Simulation summary

With revTPSS, we obtain for BaPbZr2O6 in Pm (remark: doubtful: it includes the strain energy of another functional's geometry) a heat of formation of -2.91 eV per atom. Calculations on Zr2MoSnTe8 in P2/m with WC yield a heat of formation of -0.45 eV per atom.